DFT results

PET-OMat-S (machine-learned potential) gives MoZn3N4 (I-42m, #121) a C44 of 81.48 GPa, a Poisson's ratio (Voigt–Reuss–Hill average) of 0.303, a polycrystalline longitudinal sound velocity of 6.126 km s⁻¹, a speed of sound (shear waves, polycrystal) of 3.259 km s⁻¹ and a θ_D^el of 468.0 K.
Stillinger-Weber (force field) gives Zn2HgCdSe4 (R3m, #160) a C44 of 20.62 GPa, a Poisson's ratio (Voigt–Reuss–Hill average) of 0.309, a polycrystalline longitudinal sound velocity of 3.885 km s⁻¹, a speed of sound (shear waves, polycrystal) of 2.042 km s⁻¹ and a θ_D^el of 232.0 K.
EAM (force field) gives NiPt2Zr (P4/mmm, #123) (remark: doubtful: it relaxed to a cell whose proportions differ from the given one's by over 8%) a C44 of 51.24 GPa, a Poisson's ratio (Voigt–Reuss–Hill average) of 0.380, a polycrystalline longitudinal sound velocity of 4.015 km s⁻¹, a speed of sound (shear waves, polycrystal) of 1.767 km s⁻¹ and a θ_D^el of 237.1 K.
PET-MAD-S 1.6 (machine-learned potential) predicts that HgLaMg2P3 (P63/mmc, #194) has a C44 of 22.17 GPa, a Poisson's ratio (Voigt–Reuss–Hill average) of 0.270, a polycrystalline longitudinal sound velocity of 4.655 km s⁻¹, a speed of sound (shear waves, polycrystal) of 2.612 km s⁻¹ and a θ_D^el of 299.5 K.
MACE-MPA-0 (machine-learned potential) predicts that MgSr2BN3 (P4/mmm, #123) has a C44 of 15.41 GPa, a Poisson's ratio (Voigt–Reuss–Hill average) of 0.360, a polycrystalline longitudinal sound velocity of 5.583 km s⁻¹, a speed of sound (shear waves, polycrystal) of 2.610 km s⁻¹ and a θ_D^el of 346.4 K.
DFT-PBEsol predicts that HfMnCl6 (R-3, #148) has a C44 of 23.44 GPa, a Poisson's ratio (Voigt–Reuss–Hill average) of 0.168, a polycrystalline longitudinal sound velocity of 3.486 km s⁻¹, a speed of sound (shear waves, polycrystal) of 2.203 km s⁻¹ and a θ_D^el of 251.8 K.
BLYP gives CuMgO2 (P4/mmm, #123) a C44 of -9.27 GPa.
MACE-MPA-0 (machine-learned potential) predicts that Sn2InAu (P4mm, #99) has a C44 of 9.05 GPa, a Poisson's ratio (Voigt–Reuss–Hill average) of 0.439, a polycrystalline longitudinal sound velocity of 2.582 km s⁻¹, a speed of sound (shear waves, polycrystal) of 0.854 km s⁻¹ and a θ_D^el of 99.43 K.
PET-OMat-S (machine-learned potential) gives Al2CuPSe2 (I-4m2, #119) a C44 of 42.95 GPa, a Poisson's ratio (Voigt–Reuss–Hill average) of 0.293, a polycrystalline longitudinal sound velocity of 5.396 km s⁻¹, a speed of sound (shear waves, polycrystal) of 2.918 km s⁻¹ and a θ_D^el of 347.7 K.
PET-OMAD-S (machine-learned potential) predicts that AlPtRuTi (P4mm, #99) has a C44 of 92.25 GPa, a Poisson's ratio (Voigt–Reuss–Hill average) of 0.309, a polycrystalline longitudinal sound velocity of 5.441 km s⁻¹, a speed of sound (shear waves, polycrystal) of 2.862 km s⁻¹ and a θ_D^el of 393.5 K.
SevenNet-l3i5 (machine-learned potential) predicts that Pt2Ru4WTa (I4/mmm, #139) has a C44 of 89.22 GPa, a Poisson's ratio (Voigt–Reuss–Hill average) of 0.375, a polycrystalline longitudinal sound velocity of 4.901 km s⁻¹, a speed of sound (shear waves, polycrystal) of 2.195 km s⁻¹ and a θ_D^el of 298.3 K.
SevenNet-l3i5 (machine-learned potential) predicts that Hf3NbC2N2 (P-6m2) has a C44 of 107.7 GPa, a Poisson's ratio (Voigt–Reuss–Hill average) of 0.280, a polycrystalline longitudinal sound velocity of 5.856 km s⁻¹, a speed of sound (shear waves, polycrystal) of 3.238 km s⁻¹ and a θ_D^el of 468.2 K.
MACE-MPA-0 (machine-learned potential) predicts that ordered Sn0.2Ge0.1Si0.7 (R3m, #160) has a C44 of 29.79 GPa, a Poisson's ratio (Voigt–Reuss–Hill average) of 0.305, a Vickers hardness (empirical model) of 5.085 GPa, a polycrystalline longitudinal sound velocity of 5.792 km s⁻¹, a speed of sound (shear waves, polycrystal) of 3.069 km s⁻¹ and a θ_D^el of 356.4 K.
PET-OMAD-S (machine-learned potential) gives ordered TaW0.5Mo0.5 (P4/mmm, #123) a C44 of 50.92 GPa, a Poisson's ratio (Voigt–Reuss–Hill average) of 0.383, a polycrystalline longitudinal sound velocity of 4.300 km s⁻¹, a speed of sound (shear waves, polycrystal) of 1.873 km s⁻¹ and a θ_D^el of 247.8 K.
SevenNet-0 (machine-learned potential) predicts that ordered BaMg1.5Zn0.5 (R-3m, #166) has a C44 of 10.08 GPa, a Poisson's ratio (Voigt–Reuss–Hill average) of 0.306, a polycrystalline longitudinal sound velocity of 3.066 km s⁻¹, a speed of sound (shear waves, polycrystal) of 1.622 km s⁻¹ and a θ_D^el of 170.2 K.
PET-OMAD-S (machine-learned potential) predicts that Ru3Cu3NbTa (P4mm, #99) has a C44 of 113.1 GPa, a Poisson's ratio (Voigt–Reuss–Hill average) of 0.333, a polycrystalline longitudinal sound velocity of 5.141 km s⁻¹, a speed of sound (shear waves, polycrystal) of 2.575 km s⁻¹ and a θ_D^el of 359.3 K.
DFT-PBEsol gives ordered HgS0.625Te0.375 (P3m1, #156) a C44 of 11.73 GPa, a Poisson's ratio (Voigt–Reuss–Hill average) of 0.372, a polycrystalline longitudinal sound velocity of 2.965 km s⁻¹, a speed of sound (shear waves, polycrystal) of 1.336 km s⁻¹ and a θ_D^el of 146.8 K.
PET-MAD-S 1.6 (machine-learned potential) predicts that ordered Si1.5Ge1.5N4 (R-3m, #166) has a C44 of 189.4 GPa, a Poisson's ratio (Voigt–Reuss–Hill average) of 0.193, a Vickers hardness (empirical model) of 32.59 GPa, a polycrystalline longitudinal sound velocity of 10.22 km s⁻¹, a speed of sound (shear waves, polycrystal) of 6.299 km s⁻¹ and a θ_D^el of 993.5 K.
PET-OMAD-S (machine-learned potential) gives Al2Ga3As4Sb (R3m, #160) a C44 of 30.25 GPa, a Poisson's ratio (Voigt–Reuss–Hill average) of 0.261, a Vickers hardness (empirical model) of 5.168 GPa, a polycrystalline longitudinal sound velocity of 4.713 km s⁻¹, a speed of sound (shear waves, polycrystal) of 2.682 km s⁻¹ and a θ_D^el of 308.2 K.
MACE-MPA-0 (machine-learned potential) gives ordered AlAs0.25Sb0.75 (R3m, #160) a C44 of 23.06 GPa, a Poisson's ratio (Voigt–Reuss–Hill average) of 0.299, a Vickers hardness (empirical model) of 3.910 GPa, a polycrystalline longitudinal sound velocity of 4.731 km s⁻¹, a speed of sound (shear waves, polycrystal) of 2.532 km s⁻¹ and a θ_D^el of 276.7 K.
PET-OMat-S (machine-learned potential) gives Ga2ZnPdLa (I-4m2, #119) a C44 of 19.48 GPa, a Poisson's ratio (Voigt–Reuss–Hill average) of 0.371, a polycrystalline longitudinal sound velocity of 3.860 km s⁻¹, a speed of sound (shear waves, polycrystal) of 1.748 km s⁻¹ and a θ_D^el of 215.9 K.
PET-OMat-S+D3(BJ) (machine-learned potential) predicts that Al3GaAsSb3 (R3m, #160) has a C44 of 26.61 GPa, a Poisson's ratio (Voigt–Reuss–Hill average) of 0.274, a Vickers hardness (empirical model) of 4.544 GPa, a polycrystalline longitudinal sound velocity of 4.648 km s⁻¹, a speed of sound (shear waves, polycrystal) of 2.593 km s⁻¹ and a θ_D^el of 285.1 K.
MACE-MPA-0 (machine-learned potential) predicts that Ga4PAs2Sb (R3m, #160) has a C44 of 28.03 GPa, a Poisson's ratio (Voigt–Reuss–Hill average) of 0.280, a Vickers hardness (empirical model) of 4.634 GPa, a polycrystalline longitudinal sound velocity of 4.500 km s⁻¹, a speed of sound (shear waves, polycrystal) of 2.490 km s⁻¹ and a θ_D^el of 284.8 K.
SevenNet-0 (machine-learned potential) predicts that Al2BeSiN4 (I-42m, #121) has a C44 of 171.6 GPa, a Poisson's ratio (Voigt–Reuss–Hill average) of 0.259, a polycrystalline longitudinal sound velocity of 10.49 km s⁻¹, a speed of sound (shear waves, polycrystal) of 5.986 km s⁻¹ and a θ_D^el of 932.5 K.